With rev-vdW-DF2, we obtain for orthorhombic stannous selenide (space group Pnma) a calculated minimum direct band gap of 0.692 eV. Measurements on it find a smallest direct gap of 1.2 eV (orthorhombic, 300 K).

With r2SCAN+D3(BJ), we obtain for a neutral H interstitial in RbThCuS3 (space group Cmcm) (36-atom cell, from the pure elements) (remark: doubtful: it includes the strain energy of another functional's geometry) an E_form of 1.87 eV.